DFT results

Ga4AlP5(11-20) surface in #160, 5.7 Å thick film / LDA / average nearest-neighbor distance ⟨dNN⟩ 2.319 angstrom / slab thickness between the outermost nuclei 4.235 angstrom / shortest interatomic distance d_min 2.299 angstrom